[r²SCAN+rVV10] C2H8Cl2MnN4O2 in Iba2: upper limit of the phonon spectrum = 3644 cm-1, frequency of the highest longitudinal optical (LO) mode at the Γ point = 3644 cm-1, arithmetic mean of the phonon frequencies = 1034 cm-1, Θ_D from the first moment of the phonon DOS = 1983 K, width of the largest phonon bandgap = 1667 cm-1, zero-point vibrational energy (ZPVE) = 192.2 meV/atom
[r2SCAN meta-GGA] LuSeO3Cl in Pnma: upper limit of the phonon spectrum = 908 cm-1, frequency of the highest longitudinal optical (LO) mode at the Γ point = 908 cm-1, arithmetic mean of the phonon frequencies = 308 cm-1, Θ_D from the first moment of the phonon DOS = 591 K, width of the largest phonon bandgap = 95 cm-1, zero-point vibrational energy (ZPVE) = 57.3 meV/atom
[r²SCAN+rVV10] Al2Cu2Te3S in C2: upper limit of the phonon spectrum = 420 cm-1, frequency of the highest longitudinal optical (LO) mode at the Γ point = 420 cm-1, arithmetic mean of the phonon frequencies = 181 cm-1, Θ_D from the first moment of the phonon DOS = 347 K, width of the largest phonon bandgap = 35 cm-1, zero-point vibrational energy (ZPVE) = 33.6 meV/atom
[r²SCAN+rVV10] CsOH·3H2O in P21/c: upper limit of the phonon spectrum = 3540 cm-1, frequency of the highest longitudinal optical (LO) mode at the Γ point = 3540 cm-1, arithmetic mean of the phonon frequencies = 1097 cm-1, Θ_D from the first moment of the phonon DOS = 2104 K, width of the largest phonon bandgap = 795 cm-1, zero-point vibrational energy (ZPVE) = 204.0 meV/atom
[r2SCAN meta-GGA] LiSrAlF6 in P-31c: upper limit of the phonon spectrum = 709 cm-1, frequency of the highest longitudinal optical (LO) mode at the Γ point = 709 cm-1, arithmetic mean of the phonon frequencies = 312 cm-1, Θ_D from the first moment of the phonon DOS = 599 K, width of the largest phonon bandgap = 61 cm-1, zero-point vibrational energy (ZPVE) = 58.1 meV/atom
[r²SCAN+rVV10] NaMg2(SO3)2(OH)·H2O in P-1: upper limit of the phonon spectrum = 3672 cm-1, frequency of the highest longitudinal optical (LO) mode at the Γ point = 3672 cm-1, arithmetic mean of the phonon frequencies = 664 cm-1, Θ_D from the first moment of the phonon DOS = 1275 K, width of the largest phonon bandgap = 1695 cm-1, zero-point vibrational energy (ZPVE) = 123.6 meV/atom
[r²SCAN+rVV10] CrPSe3S in C2/m: upper limit of the phonon spectrum = 509 cm-1, frequency of the highest longitudinal optical (LO) mode at the Γ point = 504 cm-1, arithmetic mean of the phonon frequencies = 216 cm-1, Θ_D from the first moment of the phonon DOS = 415 K, width of the largest phonon bandgap = 97 cm-1, zero-point vibrational energy (ZPVE) = 40.2 meV/atom
[r2SCAN meta-GGA] Bi2ErO4Cl in P4/mmm: upper limit of the phonon spectrum = 600 cm-1, arithmetic mean of the phonon frequencies = 261 cm-1, Θ_D from the first moment of the phonon DOS = 501 K, width of the largest phonon bandgap = 0 cm-1, zero-point vibrational energy (ZPVE) = 48.6 meV/atom, c_v at 298 K = 0.247 kJ/(kg K)
[r²SCAN+U] TiAlFeO5 in Cmc21: upper limit of the phonon spectrum = 869 cm-1, frequency of the highest longitudinal optical (LO) mode at the Γ point = 869 cm-1, arithmetic mean of the phonon frequencies = 413 cm-1, Θ_D from the first moment of the phonon DOS = 792 K, width of the largest phonon bandgap = 0 cm-1, zero-point vibrational energy (ZPVE) = 76.8 meV/atom
[r2SCAN meta-GGA] Hf2Na4Ge3O12 in R-3c: upper limit of the phonon spectrum = 959 cm-1, frequency of the highest longitudinal optical (LO) mode at the Γ point = 959 cm-1, arithmetic mean of the phonon frequencies = 338 cm-1, Θ_D from the first moment of the phonon DOS = 649 K, width of the largest phonon bandgap = 231 cm-1, zero-point vibrational energy (ZPVE) = 62.9 meV/atom
[r2SCAN meta-GGA] AgGeSbO5 in C2/c: upper limit of the phonon spectrum = 876 cm-1, arithmetic mean of the phonon frequencies = 365 cm-1, Θ_D from the first moment of the phonon DOS = 701 K, width of the largest phonon bandgap = 135 cm-1, zero-point vibrational energy (ZPVE) = 67.9 meV/atom, c_v at 298 K = 0.393 kJ/(kg K)
[r2SCAN meta-GGA] bandylite (CuBO4H4Cl): upper limit of the phonon spectrum = 3584 cm-1, frequency of the highest longitudinal optical (LO) mode at the Γ point = 3584 cm-1, arithmetic mean of the phonon frequencies = 913 cm-1, Θ_D from the first moment of the phonon DOS = 1751 K, width of the largest phonon bandgap = 2190 cm-1, zero-point vibrational energy (ZPVE) = 169.7 meV/atom
[r2SCAN meta-GGA] ZrHfN2 in P63/mmc (remark: may be too low, without LO-TO splitting): upper limit of the phonon spectrum = 588 cm-1
[r2SCAN meta-GGA] TiNaRbO3 in C2/c: upper limit of the phonon spectrum = 863 cm-1, frequency of the highest longitudinal optical (LO) mode at the Γ point = 863 cm-1, arithmetic mean of the phonon frequencies = 312 cm-1, Θ_D from the first moment of the phonon DOS = 599 K, width of the largest phonon bandgap = 95 cm-1, zero-point vibrational energy (ZPVE) = 58.1 meV/atom
[r2SCAN meta-GGA] Ba2CaF8 in C2/m (remark: has imaginary modes; may be too low, without LO-TO splitting): upper limit of the phonon spectrum = 390 cm-1
[r²SCAN+U] WNiDyNaO6 in P21: upper limit of the phonon spectrum = 888 cm-1, frequency of the highest longitudinal optical (LO) mode at the Γ point = 888 cm-1, arithmetic mean of the phonon frequencies = 347 cm-1, Θ_D from the first moment of the phonon DOS = 665 K, width of the largest phonon bandgap = 14 cm-1, zero-point vibrational energy (ZPVE) = 64.5 meV/atom
[r2SCAN meta-GGA] NbRb2F6 in P-3m1: upper limit of the phonon spectrum = 601 cm-1, frequency of the highest longitudinal optical (LO) mode at the Γ point = 601 cm-1, arithmetic mean of the phonon frequencies = 212 cm-1, Θ_D from the first moment of the phonon DOS = 406 K, width of the largest phonon bandgap = 48 cm-1, zero-point vibrational energy (ZPVE) = 39.3 meV/atom
[r2SCAN meta-GGA] Heusler InAg2Sm: upper limit of the phonon spectrum = 146 cm-1, arithmetic mean of the phonon frequencies = 91 cm-1, Θ_D from the first moment of the phonon DOS = 176 K, width of the largest phonon bandgap = 0 cm-1, zero-point vibrational energy (ZPVE) = 17.0 meV/atom, c_v at 298 K = 0.204 kJ/(kg K)
[r2SCAN meta-GGA] SnAuLa in P63mc (remark: may be too low, without LO-TO splitting): upper limit of the phonon spectrum = 168 cm-1
[r2SCAN meta-GGA] GaZnAgS3 in Cm: upper limit of the phonon spectrum = 409 cm-1, frequency of the highest longitudinal optical (LO) mode at the Γ point = 409 cm-1, arithmetic mean of the phonon frequencies = 200 cm-1, Θ_D from the first moment of the phonon DOS = 383 K, width of the largest phonon bandgap = 13 cm-1, zero-point vibrational energy (ZPVE) = 37.2 meV/atom
[r²SCAN+U] PtNiBi2O6 in R3: upper limit of the phonon spectrum = 640 cm-1, frequency of the highest longitudinal optical (LO) mode at the Γ point = 632 cm-1, arithmetic mean of the phonon frequencies = 304 cm-1, Θ_D from the first moment of the phonon DOS = 582 K, width of the largest phonon bandgap = 35 cm-1, zero-point vibrational energy (ZPVE) = 56.5 meV/atom
[r²SCAN+rVV10] ZnMgTe2 in Pmn21: upper limit of the phonon spectrum = 294 cm-1, frequency of the highest longitudinal optical (LO) mode at the Γ point = 294 cm-1, arithmetic mean of the phonon frequencies = 144 cm-1, Θ_D from the first moment of the phonon DOS = 275 K, width of the largest phonon bandgap = 58 cm-1, zero-point vibrational energy (ZPVE) = 26.7 meV/atom
[r2SCAN meta-GGA] RhCa2SbO6 in P21/c: upper limit of the phonon spectrum = 708 cm-1, frequency of the highest longitudinal optical (LO) mode at the Γ point = 701 cm-1, arithmetic mean of the phonon frequencies = 352 cm-1, Θ_D from the first moment of the phonon DOS = 676 K, width of the largest phonon bandgap = 25 cm-1, zero-point vibrational energy (ZPVE) = 65.5 meV/atom
[r2SCAN meta-GGA] HfTi2N4 in Cmcm (remark: has imaginary modes; may be too low, without LO-TO splitting): upper limit of the phonon spectrum = 754 cm-1